formula & symmetry & case & lab value & method & result \\
\hline
Ag2 Al1 Bi1 O12 Te2 Zn2 & No. 142 & - & - & hybrid DFT (HSE06) & calculated E$_{gap}$ 2.75 eV \\
scandium iron gallium silicide Sc$_{6}$Fe$_{16}$Ga$_{7}$Si & No. 225 & - & - & r2SCAN, Reuss's bound at 300 K & B$_{R}$ (300 K, r2SCAN) 108.1 GPa \\
(11-20)-oriented Se1 Te1 Zn2 surface & No. 160 & - & - & r2SCAN+rVV10 & ionization energy 5.53 eV \\
magnesium beryllium telluride MgBeTe$_{2}$ & No. 33 & (120) surface & - & DFT (r2SCAN) & surface energy σ 0.34 J/m2 \\
antifluorite Na$_{2}$O & - & - & density 2.395 g/cm³, cohesive energy 3.03 eV per atom (heats of formation) & DFT (r2SCAN) & crystal density 2.48 g cm⁻³; energy above the convex hull of competing phases -383 meV atom⁻¹; energy of cohesion 3.02 eV atom⁻¹ \\
Cs1 Cu1 P1 Se1 Te2 & No. 14 & - & - & DFT (r2SCAN) & crystal density 4.72 g cm⁻³; energy above the convex hull of competing phases 51 meV atom⁻¹; energy of cohesion 2.98 eV atom⁻¹ \\
CuAlTe2 & P-4m2 & - & CuAlTe2 (I-42d): band gap 2.06 eV & hybrid DFT (HSE06) & calculated E$_{gap}$ 1.64 eV \\
magnesium titanium tantalum oxide Mg$_{2}$TiTaO$_{6}$ & No. 1 & - & - & r2SCAN+U & incompressibility 166 GPa \\
chalcopyrite BeCN2 & I-42d & - & - & HSEsol & E$_{f}$ -0.57 eV atom⁻¹ \\
matlockite-type BaHCl & - & - & - & r2SCAN+rVV10 & magnetization M 0.00 μB/atom \\
B1 Be1 C1 Hf1 & No. 164 & - & - & DFT (r2SCAN) & magnetization M 0.00 μB/atom \\
intermetallic VTc$_{3}$ & No. 225 & - & - & DFT (r2SCAN) & magnetization M 0.17 μB/atom \\